r²SCAN molecular dynamics run on β-Si3N4(0001) carrying 6.0 nm⁻² F and 6.0 nm⁻² NH, recoil ejection of H from the surface, kick 25° from the outward normal at a random open azimuth to the H atom, which has 1 H-N bond to the surface and lies 0.45 Å below the highest atom, 1.50 nm² cell at 0 K, one trajectory after a recoil of 5.845 eV finished: peak retarding force on the recoiling hydrogen atom = 5.52 eV/Å, height gained by the hydrogen atom at the force maximum = 0.47 Å, ejection angle from the surface normal as the H clears the surface = 34 degrees, lateral kinetic energy of the H atom as it clears the surface = 0.16 eV, kinetic energy of the substrate when H clears the surface = 0.19 eV, max. displacement in the slab as the H gets clear = 0.16 Å
r²SCAN molecular dynamics run on pristine W(110) after an uptake of 10.6 H atoms nm⁻², recoil ejection of H from the surface, single trajectory, topmost H bonded to 3 W atoms of the slab and given 3.454 eV of kinetic energy along the outward normal, 0.85 nm² supercell, T = 0 K finished: peak retarding force on the recoiling hydrogen atom = 2.11 eV/Å, height gained by the hydrogen atom at the force maximum = 0.98 Å, ejection angle from the surface normal as the H clears the surface = 39 degrees, lateral kinetic energy of the H atom as it clears the surface = 0.11 eV, kinetic energy of the substrate when H clears the surface = 0.01 eV, max. displacement in the slab as the H gets clear = 0.04 Å
r²SCAN molecular dynamics run on Ge(100)-(2×1) in the aligned arrangement of OH and H, one of each per dimer, the OH all on the same side of the row, recoil ejection of H from the surface, PKA: outermost H with 1 H–O bond to the surface, E_PKA = 5.664 eV, direction: outward normal, cell: 1.28 nm², temperature: 0 K, one trajectory finished: peak retarding force on the recoiling hydrogen atom = 5.26 eV/Å, height gained by the hydrogen atom at the force maximum = 0.70 Å, ejection angle from the surface normal as the H clears the surface = 58 degrees, lateral kinetic energy of the H atom as it clears the surface = 0.50 eV, kinetic energy of the substrate when H clears the surface = 0.29 eV, max. displacement in the slab as the H gets clear = 0.10 Å